{"compound": "low-density amorphous InGaZnO4 (5.24 g/cm³)", "system": "O atom (bonded to 2 In and 1 Zn at 1.97 to 2.16 Å), defect-free, quenched sample 2", "method": "HSE06 on r2SCAN geometries", "remark": "such values missed their lab check; a learned potential made the glass", "C_Q (e²qQ/h) of ¹⁷O [MHz]": -6.27}